Computed values

Cs3B6H12Se4Br (space group P63mc), (10-10) surface, terminated by half a plane of H2Br2, with 2 H beneath by r2SCAN meta-GGA → occupied surface-state energy referenced to the valence band top 0.25 eV, mean in-plane tensile surface stress 0.0 N/m
Zr3Gd4O12 (space group P-1), (111) surface, O-terminated, with O and O beneath by r2SCAN meta-GGA → occupied surface-state energy referenced to the valence band top 0.25 eV, mean in-plane tensile surface stress 3.0 N/m
BaNi2P2O8 (space group R-3), (01-12) surface, O-terminated, with Ni beneath by r2SCAN+U → occupied surface-state energy referenced to the valence band top 0.26 eV, E_CBM − E_SS (lowest unoccupied surface state) 1.05 eV, mean in-plane tensile surface stress 1.0 N/m
Sr6Se5S (space group C2/m), (010) surface, Sr2Se2-terminated, with Sr2SeS beneath by r2SCAN+rVV10 → occupied surface-state energy referenced to the valence band top 0.63 eV, mean in-plane tensile surface stress 0.6 N/m
SBT (SrBi2Ta2O9) (space group Aea2), (100) surface, terminated by half a plane of O, with SrBi2Ta2O3 beneath by r2SCAN meta-GGA → occupied surface-state energy referenced to the valence band top 0.21 eV, mean in-plane tensile surface stress 0.0 N/m
InCuSiTe4 (space group I-4), (100) surface, terminated by half a plane of Te, with half a plane of Te and CuInSi beneath by r2SCAN+rVV10 → occupied surface-state energy referenced to the valence band top 0.21 eV, mean in-plane tensile surface stress -0.1 N/m
rubidium hexafluoroantimonate (RbSbF6) (space group R-3), (11-20) surface, F-terminated, with F and F beneath by r2SCAN meta-GGA → occupied surface-state energy referenced to the valence band top 0.17 eV, mean in-plane tensile surface stress 0.1 N/m
Y2FeCrO6 (space group P21/c), (111) surface, ending in O over 3 O by r2SCAN+U → occupied surface-state energy referenced to the valence band top 0.27 eV, mean in-plane tensile surface stress 1.4 N/m
K3Zr(SO4)F5·H2O (space group P21/c), (010) surface, ending in O (out of SO2) over H, O, SO (out of SO2), H, O, O, 2 K, F, K, ZrF2, F, F, F, F, ZrF2, K, F, 2 K, O, O, H and SO2 by r2SCAN meta-GGA → occupied surface-state energy referenced to the valence band top 0.43 eV, mean in-plane tensile surface stress 0.4 N/m
HgBa2S3 (space group Pnma), (100) surface, Ba-terminated, with S beneath by r2SCAN+rVV10 → occupied surface-state energy referenced to the valence band top 0.14 eV, mean in-plane tensile surface stress 0.1 N/m
Ba7SnB6O18 (space group R-3), (11-20) surface, terminated by half a plane of Ba2O2, with Ba beneath by r2SCAN meta-GGA → occupied surface-state energy referenced to the valence band top 0.17 eV, mean in-plane tensile surface stress 0.7 N/m
CuC4N2H4Cl2 (space group C2/m), (001) surface, Cl-terminated, with 2 H beneath by r2SCAN+rVV10 → occupied surface-state energy referenced to the valence band top 0.29 eV, mean in-plane tensile surface stress 0.1 N/m
lanthanum tantalate (LaTaO4) (space group C2/c), (110) surface, LaO-terminated, with O beneath by r2SCAN meta-GGA → occupied surface-state energy referenced to the valence band top 0.10 eV, E_CBM − E_SS (lowest unoccupied surface state) 0.22 eV, mean in-plane tensile surface stress 2.0 N/m
2H-silver cobalt oxide, (10-11) surface, terminated by half a plane of Co, with O beneath by r2SCAN+U → occupied surface-state energy referenced to the valence band top 0.39 eV, E_CBM − E_SS (lowest unoccupied surface state) 0.33 eV, mean in-plane tensile surface stress 0.2 N/m
wollastonite (CaSiO3) (space group P-1), (010) surface, ending in Si over CaO by r2SCAN meta-GGA → occupied surface-state energy referenced to the valence band top 0.32 eV, E_CBM − E_SS (lowest unoccupied surface state) 1.14 eV, mean in-plane tensile surface stress 0.4 N/m
BaSr2TiO5 (space group Immm), (012) surface, ending in Sr over BaTiO5 by r2SCAN meta-GGA → occupied surface-state energy referenced to the valence band top 0.56 eV, mean in-plane tensile surface stress 1.2 N/m